Simulation summary

With DFT (r2SCAN), we obtain for the C interstitial at the 48.9° asymmetric Σ51 (1 -4 0)/(-10 -2 7) grain boundary in bcc Mo (site ranked 2 of 123 by stability with a machine-learned interatomic potential (1 = most stable), 0.81 solute atoms/nm²) a closest C-Mo approach of 2.08 Å, a q_Bader(C solute) of -1.48 e and a volume of the Voronoi polyhedron around the C solute of 10.2 Å^3.